Computed values

Within DFT-HSE06, trigonal discandium carbide (P-3m1, #164) (pressurized to 4 GPa) is found to have an average volume per atom of 17.2 Å^3/atom.
Yb2Sc2O (P4/mmm) (at 8 GPa) was studied in OFR2, where its D(E) averaged from about 0.2 eV below to about 0.2 eV above EF equals 1.182 states/eV per atom.
rhombohedral VSnO2 (R-3m, #166) was studied in PBEsol+DMFT, where its max. long-lived d moment (PM state) equals 1.965 μB and its largest equal-time local magnetic moment of any d shell equals 2.176 μB.
CuPtCo2O4 (P2/c) was studied in DFT-r2SCAN (remark: doubtful: two programs disagree under PBEsol), where its D(E) averaged from about 0.4 eV below to about 0.4 eV above EF equals 0.259 states/eV per atom.